DFT results

DFT-PBEsol predicts that BaLaCu2Sn2 (space group P-3m1, No. 164) has a formation energy of -0.51 eV per atom.
SCAN+rVV10 predicts that TiZn2 (space group P-62m, No. 189) has a formation energy of -0.26 eV per atom.
hybrid DFT (HSE06) predicts that Gd4O4SeS (space group C2/m, No. 12) has a formation energy of -3.23 eV per atom.
DFT-PBEsol predicts that Sc3Pd2Al3Si (space group P-62m, No. 189) has a formation energy of -0.76 eV per atom.